Calculated properties

compound; case; method; remark; result
Pmn21-HfO2 (polar orthorhombic) as a freestanding (110) slab 5 cation layers thick; indexed using lattice parameters 3.4, 5.1 and 3.8 Å, applied biaxial strain of -1.5%, nothing adsorbed; PBEsol on r2SCAN+rVV10 geometries; not checked against measurements; "surface energy per unit area (mean of both faces, relative to the equally strained crystal) 1.2 J/m2; ΔE vs. unstrained bulk m-phase (P21/c) 481.8 meV per cation; excess energy of the equally strained parent bulk over the zero-strain bulk monoclinic polymorph (P21/c) 131.7 meV per cation; magnitude of the vacuum potential step across the slab 0.00 eV"
isolated slab with 6 metal-atom layers built from bulk P21/c Hf0.5Zr0.5O2 in the (001) orientation; alternating planes of hafnium and zirconium, uptake of 2 H2O per 27 Å² cell on each face; PBEsol on r2SCAN+rVV10 geometries; the same calculation in r2SCAN+rVV10 missed its lab check; "surface energy per unit area (mean of both faces, relative to the crystal and free H2O at 0 K) -0.1 J/m2; mean H2O uptake energy per molecule, relative to the adsorbate-free film (negative if downhill) -1.461 eV"
a free-standing (110) film of 8 cation layers cut from monoclinic (P21/c) ZrO2; with 3 H2O taken up on each face per 39 Å² cell; r2SCAN on r2SCAN+rVV10 geometries; the same calculation in r2SCAN+rVV10 missed its lab check; "surface energy per unit area (mean of both faces, relative to the crystal and free H2O at 0 K) -0.3 J/m2; mean H2O uptake energy per molecule, relative to the adsorbate-free film (negative if downhill) -1.444 eV"